Calculated properties

Calculations on tetragonal MnAu8 (I4/mmm) with r²SCAN (remark: metallic, and in good metals electrons carry most of the heat) yield an electronic thermal conductivity at 300 K from the Wiedemann–Franz law (PBEsol) of 56 W/m·K, a Pugh's ratio B/G of 8.68, a longitudinal wave velocity of 3.12 km s⁻¹, a shear sound velocity of 0.99 km s⁻¹, a Debye sound velocity v_D of 1.12 km s⁻¹, a Debye temperature θ_D of 129 K and a minimum lattice thermal conductivity κ_min of 0.42 W/m·K.

Calculations on NiAs-type CuSn with r²SCAN (remark: metallic, and in good metals electrons carry most of the heat) yield a Wiedemann–Franz electronic thermal conductivity at 300 K of 120 W/m·K, a Pugh's ratio B/G of 2.14, a longitudinal wave velocity of 4.22 km s⁻¹, a shear sound velocity of 2.27 km s⁻¹, a Debye sound velocity v_D of 2.53 km s⁻¹, a Debye temperature θ_D of 284 K and a minimum lattice thermal conductivity κ_min of 0.69 W/m·K.

With r²SCAN, we obtain for trigonal MgRh3In2 (P-3m1) (remark: metallic, and in good metals electrons carry most of the heat) an electronic thermal conductivity at 300 K from the Wiedemann–Franz law (PBEsol) of 160 W/m·K, a Pugh's ratio B/G of 2.03, a longitudinal wave velocity of 5.20 km s⁻¹, a shear sound velocity of 2.83 km s⁻¹, a Debye sound velocity v_D of 3.16 km s⁻¹, a Debye temperature θ_D of 374 K and a minimum lattice thermal conductivity κ_min of 0.96 W/m·K.

With r²SCAN, we obtain for tetragonal Sc4AgGa3 (P4/mmm) (remark: metallic, and in good metals electrons carry most of the heat) a Wiedemann–Franz electronic thermal conductivity at 300 K of 15 W/m·K, a Pugh's ratio B/G of 2.06, a longitudinal wave velocity of 5.13 km s⁻¹, a shear sound velocity of 2.79 km s⁻¹, a Debye sound velocity v_D of 3.11 km s⁻¹, a Debye temperature θ_D of 347 K and a minimum lattice thermal conductivity κ_min of 0.84 W/m·K.

With r²SCAN, we obtain for monoclinic YCuAg (C2/m) (remark: metallic, and in good metals electrons carry most of the heat) a Wiedemann–Franz electronic thermal conductivity at 300 K of 41 W/m·K, a Pugh's ratio B/G of 2.88, a longitudinal wave velocity of 4.17 km s⁻¹, a shear sound velocity of 2.03 km s⁻¹, a Debye sound velocity v_D of 2.28 km s⁻¹, a Debye temperature θ_D of 252 K and a minimum lattice thermal conductivity κ_min of 0.63 W/m·K.

With r²SCAN, we obtain for monoclinic NiPd3Si4 (P21/m) (remark: metallic, and in good metals electrons carry most of the heat) a Wiedemann–Franz electronic thermal conductivity at 300 K of 44 W/m·K, a Pugh's ratio B/G of 2.39, a longitudinal wave velocity of 6.01 km s⁻¹, a shear sound velocity of 3.11 km s⁻¹, a Debye sound velocity v_D of 3.49 km s⁻¹, a Debye temperature θ_D of 430 K and a minimum lattice thermal conductivity κ_min of 1.2 W/m·K.

With r²SCAN, we obtain for TiZnAl2 (P4/mmm) (remark: metallic, and in good metals electrons carry most of the heat) a Wiedemann–Franz electronic thermal conductivity at 300 K of 110 W/m·K, a Pugh's ratio B/G of 1.30, a longitudinal wave velocity of 7.16 km s⁻¹, a shear sound velocity of 4.41 km s⁻¹, a Debye sound velocity v_D of 4.87 km s⁻¹, a Debye temperature θ_D of 587 K and a minimum lattice thermal conductivity κ_min of 1.5 W/m·K.

Calculations on full-Heusler Rh2MnSn with r²SCAN (remark: metallic, and in good metals electrons carry most of the heat) yield an electronic thermal conductivity at 300 K from the Wiedemann–Franz law (PBEsol) of 52 W/m·K, a Pugh's ratio B/G of 2.70, a longitudinal wave velocity of 5.20 km s⁻¹, a shear sound velocity of 2.59 km s⁻¹, a Debye sound velocity v_D of 2.91 km s⁻¹, a Debye temperature θ_D of 349 K and a minimum lattice thermal conductivity κ_min of 0.94 W/m·K.